{"formula": "one Cl atom + pristine 1L-WSe2 (1H phase, no substrate)", "xc": "rev-vdW-DF2 on r²SCAN+rVV10 geometries", "remark": "barely checked against measurements", "binding energy at the most stable site (relative to the free atom, positive if bound) [eV]": 1.16, "adsorption energy referenced to ½ Cl2, at the deepest site [eV]": 0.26}
{"formula": "amorphous In-Ga-Zn oxide (In:Ga:Zn = 4:1:1)", "case": "In atom (with a share of the trapped electrons; neighbours O at 2.08, 2.18 and 2.32 Å; H at 2.19 Å; nearest metal In at 2.90 Å; 1.64 Å from the defect) at an O vacancy holding one H (charge -1; as H on metal; the missing O was bonded to 4 In; nearest metals In at 1.6 Å, In at 2.0 Å, In at 2.3 Å, In at 2.7 Å and In at 3.8 Å)", "xc": "HSE06 ΔSCF on r²SCAN geometries", "remark": "not checked against measurements; a learned potential made the glass; it may ionize in a larger cell; metals trap two of the electrons, and in HSE06 such forms are almost never as stable as charge +1; without the cell's charged background, about 0.2 eV higher per unit of positive charge", "In 3d XPS binding energy shift vs. the mean over In atoms in the defect-free film [eV]": -0.19}
{"formula": "amorphous-phase InGaZnO4", "case": "reaction Zn-O + H2 → Zn-H + H-O of one molecule with one Zn-O bond, one reaction site chosen for a low transition state: 1.97 Å bond, attacked Zn 4-fold coordinated by O, leaving O linked to 2 Zn and 2 In, making angles of 84°, 113° and 166° with the bond", "xc": "r²SCAN+rVV10", "remark": "a learned potential made the glass; other bonds change too; reducing the cations instead may be far more favourable", "zero-point contribution to the energy of reaction (referenced to the isolated molecule and pristine glass) [eV]": 0.25}
{"formula": "gallium(III) arsenide", "sg": "F-43m, #216", "case": "selenium on the arsenic sublattice at the Ga-core 90° Shockley partial dislocation, Burgers vector 1/6⟨112⟩, line along ⟨110⟩, glide plane (111), core structure: glide set, with the double-period reconstruction, one defect per 16.0 Å of line", "xc": "r²SCAN", "nearest-neighbor distance of Se at the dislocation core, charge state +1 [Å]": 2.51, "Löwdin charge on Se at the dislocation core in charge state +1 [e]": -0.02, "lowest-energy site to core center distance (q = +1) [Å]": 0.8, "excess Voronoi volume of its most stable site in the clean dislocation core, for charge state +1 [%]": 2.0}
{"formula": "reaction N2H4* → 2 NH2* on Mo(110) precovered with 2.3 (EtCp) per nm²", "case": "lateral cell area: 1.75 nm²", "xc": "r²SCAN+rVV10//rev-vdW-DF2", "remark": "not checked against measurements", "reaction energy at infinite separation of the adsorbed species [eV]": -3.02}
{"formula": "amorphous In-Ga-Zn-O (In:Ga:Zn = 3:1:1)", "case": "O atom (bonded to 1 In, 1 Ga and 1 Zn; 2.41 Å from the defect) at an O vacancy with one H 2.2 Å away (charge -1; as H on metal; the missing O was bonded to 4 In; the metals nearest to the vacant site are In at 1.8 Å, In at 2.0 Å, In at 2.4 Å, In at 2.6 Å and In at 3.7 Å)", "xc": "r²SCAN", "remark": "not checked against measurements; a learned potential made the glass; it may ionize in a larger cell; metals trap two of the electrons, and in HSE06 such forms are almost never as stable as charge +1; without the cell's charged background, about 0.2 eV higher per unit of positive charge; with the core hole its sign may differ", "O 1s binding energy shift in the initial-state approximation, relative to the O mean in the pristine film [eV]": -0.31, "change in the atom's initial-state O 1s binding energy on introducing the defect [eV]": -0.05}
{"formula": "m-hafnium dioxide", "case": "Hf-site Rh (Rh(Hf)), charge +2, spin 3/2, about C1 symmetry, nucleus: O with 3 Hf at 2.16 to 2.21 Å, 2.85 Å from the atom with the most spin", "xc": "r²SCAN on HSE06 geometries", "remark": "a lower, rearranged state exists", "¹⁷O quadrupolar coupling constant C_Q [MHz]": -10.4, "net spin within the atom's Voronoi cell [electrons]": 0.668}
{"formula": "zirconium orthosilicate", "sg": "I41/amd, #141", "case": "F-F pair (F(O)–F(O)), charge +1, spin 1/2, about C2 symmetry, nucleus: Zr with 6 O at 2.14 to 2.33 Å and 2 F at 2.32 Å, with the most spin", "xc": "PBEsol on HSE06 geometries", "remark": "not checked against measurements; this charge is never the stable one", "e²qQ/h (⁹¹Zr) [MHz]": -25.0}